Li single atom + V_Se(top) in free-standing 1H-MoSe₂ monolayer by rev-vdW-DF2 on r2SCAN+rVV10 geometries (remark: the same calculation in r2SCAN+rVV10 missed its lab check) => E_bind at the most favourable binding site, free-atom reference, positive when bound 2.40 eV, ΔE at the most stable site, relative to an adatom on the defect-free sheet -1.00 eV
the aqueous cleavage of the Si-Si bond of SiH2(SiH3)-SiH3 (a cluster model of silicon) by HF2⁻, 3 further explicit waters, etchant at 1 mol/L, associative path by ωB97M-V/SMD//B3LYP-D4 (remark: this method missed its lab check; rough, as its top isn't a saddle) => gas-phase electronic contribution to the activation free energy at 25 °C 10.1 kJ mol⁻¹, implicit solvation term in ΔG‡ (25 °C) 47.4 kJ mol⁻¹, zero-point component ΔE_ZPE of the Gibbs activation energy at 25 °C -0.7 kJ mol⁻¹, thermal enthalpy contribution to ΔG‡ at 25 °C 2.4 kJ mol⁻¹, −TΔS‡ at 25 °C 45.3 kJ mol⁻¹
gas-phase reaction AlMe2(StBu) → AlMe2 + StBu by PBE0-D3(BJ) (remark: not checked against measurements) => reaction enthalpy for bond cleavage at 298 K 373.9 kJ mol⁻¹, entropy change of the reaction at 298 K and 1 bar 173 J/(mol K)
ferroelectric o-phase (Pca21) Hf₀.₅Zr₀.₅O₂ (001) layer between two grounded Ti-terminated TiN (111) contacts, 8 cation planes thick, ordered alloy, rock-salt TiN strained to fit the film, abrupt single-domain model, polarization counted from cubic fluorite, with 1/2 F added for each outermost cation at its top interface, polarized toward the top interface, at the interface that the polarization points toward by r2SCAN+rVV10 (remark: not checked against measurements; the film reconstructed here) => surface density of contacts between the film's Hf and the electrode's Ti 12.6 per nm², shortest Hf(film)–Ti(electrode) distance 2.82 Å, ⟨d⟩ of Hf(film)–Ti(electrode) contacts 3.27 Å, surface density of contacts between the film's Zr and the electrode's Ti 13.9 per nm², shortest Zr(film)–Ti(electrode) distance 2.92 Å, ⟨d⟩ of Zr(film)–Ti(electrode) contacts 3.37 Å
reaction Ti(C2H5)CpCl2* + H* → TiCpCl2* + C2H6* on Al-terminated Al3Ti(110) by harmonic transition-state theory on RPBE//rev-vdW-DF2 (remark: a bond is so stretched that an adsorbate may be little more than its pieces; the barrier may be far too high, as the path may not begin at the reactant's lowest pose; the path may not begin at the reactant's pose) => log10 of the forward rate constant in s⁻¹ at 200 °C, per site at unit coverages 5.9, log10 of the forward rate constant in s⁻¹ at 300 °C, per site at unit coverages 7.2, log10 of the forward rate constant in s⁻¹ at 400 °C, per site at unit coverages 8.0
alpha-Al₂O₃, Sn(Al) center, charge state -1, free-carrier scattering neglected, directionally averaged by r2SCAN + T-matrix and Boltzmann transport (remark: this method missed its lab check on dopants that give free carriers; the defect's scattering is probably a little low; may not be converged in the phonon mesh) => defect density threshold for 10% suppression of κph at T = 300 K 1.5e+19 cm^-3, defect density threshold for 50% suppression of κph at T = 300 K 2.7e+20 cm^-3
amorphous ternary oxide containing indium and gallium in a mole ratio of 1 to 5, O atom (neighbours Ga at 1.84 Å (which has 4 O), Ga at 1.92 Å (6 O), In at 2.14 Å (6 O); 2.31 Å from the defect) at interstitial H (charge 0; as H on metal; nearest metals Ga at 2.2 Å, In at 2.8 Å, Ga at 2.8 Å, Ga at 3.0 Å and Ga at 3.1 Å) by LAK on r2SCAN geometries (remark: a learned potential made the glass; the structure isn't a minimum in HSE06; this form is never the stable one in HSE06) => ¹⁷O isotropic hyperfine coupling constant -35.5 MHz, oxygen-17 principal hyperfine parameter A of smallest magnitude -25.1 MHz, principal ¹⁷O hyperfine coupling constant of intermediate magnitude -25.1 MHz, ¹⁷O hyperfine coupling Azz (largest-magnitude principal value) -56.3 MHz
slab model of the monoclinic ZrO₂ (010) surface (P21/c, free-standing, 6 cation layers), each face with 1 O exchanged for NH per 27 Å² by r2SCAN+rVV10 (remark: not checked against measurements; sensitive to the arrangement of H; the k-mesh can miss a band edge) => E_vac − E_CBM(bulk) averaged over both faces 2.85 eV